Within HSE06, PdCoZr$_{2}$Si$_{2}$ (C2/m) is found to have an electronic density of states near the Fermi level (within about 0.2 eV) of 0.355 states/eV per atom, a Hill-averaged shear modulus G$_{H}$ of 111.7 GPa, a VRH-averaged elastic modulus E of 277.9 GPa, a Poisson's ratio (Voigt–Reuss–Hill average) of 0.244, a polycrystalline P-wave velocity of 6.748 km s⁻¹ and a polycrystalline transverse sound velocity of 3.925 km s⁻¹.